First-principles data

Formula	Functional	Remark	Vacancy migration barrier along [310] (Al vacancy) [eV]	Vacancy migration barrier along [1̄30] (Al vacancy) [eV]	E_m^SIA along [310] for Al [eV]	E_m^SIA along [1̄30] for Al [eV]
Al self-diffusion along the Σ5 (001) twist grain boundary in fcc Al	DFT (PBEsol)	the same calculation in r2SCAN missed its lab check	0.09	0.11	0.20	0.20